Simulation summary

At the GAM level, GaInS3 (P61) shows a mean electron effective mass of 0.27 electron masses.
According to hybrid DFT (HSE06), O9Pb3SrTa2 (P-3m1) (fixed Ba3SrTa2O9 cell) has a calculated band gap of 3.75 eV.